Compound  System  Method  Remark  ΔG at 25 °C from the lower to the upper of the two points defining the ωB97M-V barrier [kJ/mol]
oxidative attack of H2O2 on the Ge–Si bond of the GeH2(SiH3)–SiH3 cluster model of SiGe in water  4 further explicit waters, etchant at 1 mol/L, multistep oxidation  B3LYP-D4/C-PCM  this method missed its lab check; ωB97M-V's barriers for Ge and SiGe are far above those from measured etch rates  123.1
aqueous cleavage of the Si-C bond of SiF3-CH2SiH3 (a cluster model of SiC or SiCO) by HF with H3O⁺  3 further explicit waters, etchant at 1 mol/L, its parts already together, associative path  B3LYP-D4/C-PCM  this method missed its lab check  163.3
aqueous reaction in which the HO2⁻ anion oxidizes the silicon–germanium bond of the SiGe model cluster Si(GeH3)(SiH3)(OH)-GeH3  3 further explicit waters, etchant at 1 mol/L, multistep oxidation  B3LYP-D4/C-PCM  this method missed its lab check; ωB97M-V's barriers for Ge and SiGe are far above those from measured etch rates  48.8
HF-mediated Ge–Si bond scission in the SiGe model cluster Ge(SiH3)(OH)2-SiH3 in water  2 further explicit waters, etchant at 1 mol/L, direct path with no adduct  B3LYP-D4/C-PCM  this method missed its lab check; ωB97M-V's barriers for Ge and SiGe are far above those from measured etch rates  173.8